Calculated properties

## YB4 (P4/mbm, no. 127)
r²SCAN results
plasma frequency ω_p: 3.33 eV
rms Fermi velocity ⟨v_F²⟩^(1/2): 6.63 ×10⁵ m/s
ρ_0λ product: 31.0 ×10⁻¹⁶ Ω m²
lowest Drude plasma frequency: 2.92 eV
largest principal value of ω_p: 4.04 eV
ρλ product along the best axis: 21.3 ×10⁻¹⁶ Ω m²

## ZrCu2Zn9 (I4_1/amd, no. 141)
r²SCAN results
plasma frequency ω_p: 3.60 eV
rms Fermi velocity ⟨v_F²⟩^(1/2): 6.55 ×10⁵ m/s
ρ_0λ product: 26.2 ×10⁻¹⁶ Ω m²
lowest Drude plasma frequency: 3.51 eV
largest principal value of ω_p: 3.65 eV
ρλ product along the best axis: 24.8 ×10⁻¹⁶ Ω m²

## La5Rh3Al2 (I2_13, no. 199)
r²SCAN results
plasma frequency ω_p: 1.72 eV
rms Fermi velocity ⟨v_F²⟩^(1/2): 1.71 ×10⁵ m/s
ρ_0λ product: 31.1 ×10⁻¹⁶ Ω m²
current spin polarization: 10 %

## MnCo3 (Immm)
r²SCAN results
plasma frequency ω_p: 6.09 eV
rms Fermi velocity ⟨v_F²⟩^(1/2): 5.68 ×10⁵ m/s
ρ_0λ product: 8.84 ×10⁻¹⁶ Ω m²
lowest Drude plasma frequency: 5.52 eV
largest principal value of ω_p: 6.36 eV
ρλ product along the best axis: 8.36 ×10⁻¹⁶ Ω m²